First-principles data

compound & space group & case & functional & result & experiment \\
\hline
B2 RuGa & Pm-3m & (211) surface & r²SCAN & vacuum work function 4.61 eV & - \\
orthorhombic SnGeO4 & Cmmm & - & HSE06 & magnetic moment 0.00 μ_B/atom & - \\
ScHfN2 & I41/amd & - & r²SCAN & volume 11.4 Å³ per atom & - \\
monoclinic CoAl2Si2 & C2/m & - & Meep, on r2SCAN & image contrast of the mask's dense lines 91.0 %; best focus (BF) difference between two pitches on the photomask 12.2 nm & - \\
monoclinic Ba2HgI6 & P2_1/c & - & r2SCAN+rVV10 & magnetic moment 0.00 μ_B/atom & - \\
tetragonal Ca3Ni4B4N3 & I4/mmm & - & r²SCAN & volume 11.1 Å³ per atom & - \\
orthorhombic SrIrAs2(010) surface & Cmcm & - & r²SCAN & vacuum work function 4.55 eV & - \\
hexagonal PrNiAs & P6_3/mmc & - & r²SCAN & Drude plasma frequency calculated with r2SCAN 2.76 eV; ρ(300 K) for 8 nm × 8 nm wire from r2SCAN 61.3 micro-ohm cm; electrical resistivity due to phonon scattering at 77 K, calculated with Ziman's formula and the r2SCAN functional 8.79 micro-ohm cm; τ_Drude (300 K, r2SCAN) 13.1 fs; temperature coefficient of resistivity (TCR) due to electron-phonon scattering at 300 K 0.354 % per K; maximum-to-minimum directional resistivity ratio from the r²SCAN functional 2.32 & - \\
rhombohedral ZnAlSbTe & R3m & - & r2SCANh & heat of formation -0.46 eV/atom & - \\
orthorhombic barium metatantalate & Pbam & - & HSE06 & computed lowest direct bandgap 5.11 eV; bandgap calculated with spin–orbit coupling (SOC) 4.45 eV; crystallographic density Dx 7.92 g/cc; decomposition energy (negative if stable) 7 meV/atom & BaTa2O6 (hexagonal, P6/mmm): density = 7.65 g/cm³ (experimental density); BaTa2O6 (orthorhombic): band gap = 4.1 eV; BaTa2O6 (tetragonal, P4/mbm): band gap = 3.8 eV \\
Co4Ga3Ge & R3 & - & r²SCAN & spectral width of the hyperbolic region 0.00 eV; CIELAB chroma C*ab 10; L* 77.2; redness (a*) 1; b* value 10; minimum plasma frequency over polarization directions 2.32 eV & - \\
tetragonal MgNi12Al3 & P4/mmm & - & r²SCAN & maximum atomic magnetic moment μ_max 0.48 μ_B; saturation magnetization 0.26 T; absolute value of the spin polarization at EF 60 %; energy change from FM to the most stable non-FM ordering 18 meV per magnetic atom & - \\
wurtz-stannite Cu2MgSiSe4 & - & - & derived from AMSET without the carriers' screening of phonons (r2SCAN's bands fitted to HSE06's, with spin-orbit coupling), and from the phonons' Boltzmann equation (r2SCAN) & p-type zT_max at 600 K with κ_lat extrapolated from 300 K 0.248 & - \\
rhombohedral GdCuO2 & R-3m & temperature: 300, mass of: Gd, mass: 55.8 & Boltzmann equation in r2SCAN+U, with Gd's mass set to 55.8 & mean fractional linewidth ⟨Γ/ω⟩ at T = 300 K from the phonon BTE (r2SCAN+U, one element assigned a different mass) 1.60 %; coherence fraction κC/κL at 300 K (r2SCAN+U, BTE, one element's mass changed) 1.00 %; relative contribution of four-phonon processes to the scattering of heat-carrying modes at 300 K, from the r²SCAN+U Boltzmann transport equation with the atomic mass of one element modified 13.0 %; phonon mean free path at 50% cumulative lattice thermal conductivity at 300 K (BTE, r2SCAN+U, one element's mass changed) 88.4 nm & - \\
rhombohedral Sr3Si9B36C & R3m & - & r²SCAN & computed lowest direct bandgap 2.20 eV & - \\
tetragonal NaAu4In2 & I4/mcm & - & r²SCAN & heat of formation -0.32 eV/atom & - \\